compound & space group & case & method & remark & result \\
\hline
Zn/1H-WS$_2$ free-standing monolayer with a four-S vacancy cluster made of two adjacent empty columns (one Zn atom) & - & - & r2SCAN+rVV10 & this method missed its lab check & E$_{sheet}$ + E$_{free}$ atom − E$_{sheet}$+atom at the most stable site 1.08 eV; relative energy of the permeation transition state (reference: isolated atom) 0.79 eV; energy at the most stable site relative to bulk Zn 0.61 eV; energy of the penetration transition state referenced to bulk Zn 2.47 eV; energy relative to an adatom on the pristine sheet at its deepest site -0.91 eV; E$_{TS}$ for penetration vs. adatom on the pristine sheet 0.96 eV \\
hydroxylated α-Al$_2$O$_3$ substrate, (0001) face, bridging OH site density 15.3 nm⁻² & - & reaction O-H* + O-ZrCl3* → (O)2ZrCl2* + HCl (later ligand exchange; following O-H* + ZrCl4 → O-ZrCl3* + HCl; the grafted Zr is bonded to one O and two OH of the surface), slab model with a 1.37 nm² lateral cell & HSE06-D3(BJ)//r2SCAN+rVV10 & r2SCAN+rVV10 missed its lab check on barriers; other bonds change too & activation barrier 1.65 eV; reverse activation barrier with an intermediate as starting state 0.68 eV; overall reaction barrier, maximum energy rise from any state to a subsequent state, including product desorption 2.02 eV \\
(110) surface of ZnF$_2$ & - & reaction Zn* + F* + HBr(g) → ZnBr* + HF(g) at a top Zn atom (originally bonded to 5 F), periodic surface cell, 1.65 nm² in area & ωB97M-V//r2SCAN+rVV10 & not checked against measurements & ΔE of ligand uptake -0.45 eV \\
gas-phase DEA reaction CFClI$_2$ + e⁻ → CFI$_2$⁻ + Cl & - & - & B2GP-PLYP-D3(BJ)//ωB97X-D3(BJ) & not checked against measurements & thermodynamic threshold energy at 0 K 0.64 eV \\
an O vacancy near the interface of amorphous Al2O3 on amorphous In3GaZn2O8 & - & 0.4 Å into the amorphous Al2O3 from interface 2, at a site bonded to 2 Al + 2 Zn & HSE06 & one site in one model; shallow levels aren't counted; a lower structure may be missing & thermodynamically stable charge state for all Fermi levels in the gap of amorphous In$_3$GaZn$_2$O$_8$ 2 e \\
Si(100)-(2×1) with two H atoms per dimer, one at each end & - & Cl atom (in Cl2Si; bonded to Si; one of 2 alike) of reacted SiCl2 (inserted into a surface Si-Si bond), coverage 0.85 × 10¹⁴ cm⁻² & r2SCAN ΔSCF on r2SCAN+rVV10 geometries & not checked against measurements; other products may be lower & Cl 2p3/2 binding energy minus that of Cl bonded to Si in gaseous SiCl$_2$ -2.22 eV; initial-state component of the Cl 2p3/2 binding energy shift with respect to Cl bound to Si in gaseous SiCl$_2$ -0.34 eV; screening contribution to the Cl 2p3/2 binding energy shift with respect to Cl bound to Si in gaseous SiCl$_2$ -1.88 eV \\
Ti-doped polar orthorhombic ZrO$_2$ (Pca2₁) with Ti on 6.25% of cation sites & - & film orientation (111), biaxial strain +1%, one Zr$_{30}$Ti$_2$O$_{64}$ SQS, switching path: uniform, via Pbcm, oxygen through the cation planes & r2SCAN+rVV10 & - & anion switching displacement relative to the cations (mean) 0.744 Å; mean effective charge of an anion over its switching displacement -2.03 e \\
a-In–Ga–Zn–O with cation ratio In:Ga:Zn = 1:3:2 & - & O atom (bonded to 1 In and 3 Zn at 1.95 to 2.10 Å), non-defective cell, melt-quench realization 1 & HSE06 on r2SCAN geometries & such values missed their lab check; a learned potential made the glass & electric quadrupole coupling constant C_Q of the O-17 nucleus 3.27 MHz \\
Pca2₁ HfO$_2$ & - & film orientation (001), biaxial strain +2%, switching mode uniform, path via tetragonal & LDA & the same calculation in r2SCAN+rVV10 missed its lab check; the tetragonal structure is no minimum here, so the path may pass by others; real films switch at far lower fields & forward intrinsic coercive field (maximum-slope estimate from the switching path) 17.2 MV/cm; intrinsic coercive field from the maximum slope of the switching path, backward 17.2 MV/cm \\
α-quartz SiO$_2$ & P3$_2$21 & gold-on-silicon substitution, charge +1, spin 1, about C1 symmetry, nucleus: Si with 4 O at 1.60 to 1.67 Å, 3.2 Å from the atom with the most spin, mean of 2 alike & PBEsol on HSE06 geometries & - & site spin magnetisation (Voronoi-cell integration) -0.002 electrons \\
Pbcn ZrO$_2$ (001) slab in vacuum (6 cation layers) & - & top and bottom surfaces each with 2 H$_2$O added per 28 Å², Miller indices of the 5.0 × 5.6 × 5.2 Å cell & PBEsol on r2SCAN+rVV10 geometries & the same calculation in r2SCAN+rVV10 missed its lab check; the Pbcn crystal isn't quite a minimum; it may have no barrier to the lower form; only metastable & surface energy (mean of both faces, relative to the crystal and free H2O at 0 K) -0.30 J m-2 \\
cubic BAs & - & molybdenum-on-boron substitution, defect conc. 1E20/cm3, q = +1, 2 unpaired e⁻, excl. free-carrier scattering & r2SCAN + T-matrix and Boltzmann transport & this method missed its lab check on dopants that give free carriers; leaves out scattering by the defect's spin or reorientation & κ$_L$ (300 K, defect mass perturbation only) 171 W/(m·K); lattice thermal conductivity κ$_L$ at 300 K including only the force-constant perturbation of the defect 130 W/(m·K) \\
gas-phase reaction Al(acac)Cl2 → Al(acac)Cl + Cl & - & acac: acetylacetonate & ωB97M-V//PBE0-D3(BJ) & not checked against measurements & molar enthalpy of reaction at 298 K 523.0 kJ mol⁻¹ \\
CoSi & P213 & Mo on Si's site & PBEsol & not checked against measurements & relative formation energy of Mo (most stable site = 0) under extreme Co-rich conditions, at which a native defect forms at no energy cost 0.00 eV; relative formation energy of Mo (most stable site = 0) under extreme Si-rich conditions, at which a native defect forms at no energy cost 2.14 eV; E$_f$ − E$_f$,min for Mo sites at mid-range chemical potentials 0.11 eV \\
an isolated pair of neutral H and Kr atoms & - & lowest electronic state found, positive if the Kr end is positive & scalar-relativistic r2SCAN & - & μ(R = 0.6 Å) 2.77 D; μ(R = 0.7 Å) 2.85 D; μ(R = 0.8 Å) 2.72 D; μ(R = 0.9 Å) 2.23 D; μ(R = 1 Å) 1.37 D; μ(R = 1.1 Å) 1.23 D \\
Ge & Fd$\bar{3}$m & antimony on a germanium site at a coherent twin boundary (CTB) on (111), q = +1 & r2SCAN (VASP) & not checked against measurements & segregation energy at the site closest to the fault plane (negative = bound) -0.054 eV \\